| Formula | Symmetry | Case | Theory | Conduction band minimum below the vacuum level [eV] |
|---|---|---|---|---|
| (11-20) Al2BPAs2 surface | P3m1, no. 156 | 5.6-Å-thick slab | PBEsol | 4.4 |